First-principles data

Q: What does LDA give for ordered Hg₀.₅Mg₀.₅Se₀.₇₅Te₀.₂₅ [P4̄m2]?
A: The volume is 28 Å3/atom.

Q: What does GGA-PBEsol give for Sn₂Ge₄Si₃C₃ [P1] (remark: doubtful: it relaxed to a cell whose proportions differ from the given one's by over 8%)?
A: The DOS within ~0.4 eV of E_F is 0.164 states/eV per atom, the isotropic shear modulus μ (Hill approximation) is 48.05 GPa, the Young's modulus (Voigt–Reuss–Hill average) is 122.3 GPa, the highest Γ-point phonon frequency of the simulation cell is 601.0 cm^-1, the mixing enthalpy with respect to R3m Ge₂SiC and R3m Sn₂SiC is 17.22 meV per atom and the polycrystalline Poisson's ratio ν (Hill average) is 0.273.

Task: estimate the GGA-PBEsol result for ordered Mg₀.₅Hg₀.₅Se₀.₂₅S₀.₇₅ [Pm].
Answer: volume 25 Å3/atom

Q: What does MS1 give for Ta₃Cr [P4/mmm] (+2% (100) biaxial strain)?
A: The volume is 16 Å3/atom.

Task: estimate the Stillinger-Weber (force field) result for Cd4SSe2Te [Cm].
Answer: Debye temperature Θ_D from the average sound velocity 247.6 K

Task: estimate the r²SCAN result for Na₂AgInSe₂ [P6̄m2].
Answer: DOS within ~0.2 eV of E_F 0.130 states/eV per atom

Q: What does GGA-PBEsol give for NbAuZn₂ [Cmmm]?
A: The volume is 15 Å3/atom.

Task: estimate the PET-OMat-S (machine-learned potential) result for ordered Cu₂CdSi₀.₅Ge₀.₅S₄ [Pm].
Answer: aggregate shear-wave velocity V_S 2.485 km s⁻¹ and Debye temperature Θ_D from the average sound velocity 306.1 K

Q: What does GGA-PBEsol give for Sr4SeS5 [Cm] (remark: doubtful)?
A: The electron effective mass m* is 0.39 mₑ.

Task: estimate the MS2 result for TiCo₂Ge [Fm3̄m].
Answer: DOS within ~0.2 eV of E_F 0.217 states/eV per atom, ⟨v_F⟩ 4.347 10⁵ m/s, spin polarization near E_F 100 % and maximum local spin moment 1.117 μ_B

Q: What does r²SCAN give for VCuPd₂ [I4̄m2] (remark: without LO-TO splitting)?
A: The ω_max(Γ) is 233 cm^-1.

Task: estimate the r²SCAN result for AlBN₂ [Pmn2₁].
Answer: isotropic shear modulus μ (Hill approximation) 174.9 GPa, Young's modulus (Voigt–Reuss–Hill average) 430.2 GPa, polycrystalline Poisson's ratio ν (Hill average) 0.230, Vickers hardness predicted by an empirical model 26.41 GPa and longitudinal wave velocity of the polycrystalline aggregate 12.10 km s⁻¹

Task: estimate the r²SCAN result for LiSnAs [R3̄m] (-3% (101̄0) biaxial strain, out-of-plane dimension fixed).
Answer: E_strain 13.25 meV per atom and mean biaxial stress (tension positive) -3.430 GPa

Q: What does PET-MAD-S 1.6 (machine-learned potential) give for TiNbCAs [P6₃mc]?
A: The bulk modulus B_0 is 174 GPa.

Q: What does PET-OMat-S (machine-learned potential) give for RuCo₃Al₄ [P4/mmm] (remark: without LO-TO splitting)?
A: The ω_max(Γ) is 393 cm^-1.

Q: What does GGA-PBEsol give for Zn₃Te₂Se [Immm]?
A: The formation energy per atom is -0.2 eV per atom.